Crystal; Symmetry; Case; Functional; Result
AlGa3N3Sb; Cm; lattice parameters set to In3AlN3Sb values; PBEsol; frequency of the lowest Γ-point optical mode (negative values denote imaginary frequencies) -79.13 cm⁻¹
Sr2SbSnP; P21/m; -; PET-MAD-S 1.6 (machine-learned potential); "frequency of the lowest Γ-point optical mode (negative values denote imaginary frequencies) 42.90 cm⁻¹; κl,avg (300 K) 1.629 W/(m K); isotopically pure lattice thermal conductivity κ_pure at 300 K, averaged over x, y and z 1.634 W/(m K)"
Hg2Zn3CdS5Se; Cm; biaxial ε∥ = +3.6%, (001) plane; HSE06; frequency of the lowest Γ-point optical mode (negative values denote imaginary frequencies) 21.66 cm⁻¹
Pt3Hf2; I4/mmm; -; r2SCAN; frequency of the lowest Γ-point optical mode (negative values denote imaginary frequencies) 72.89 cm⁻¹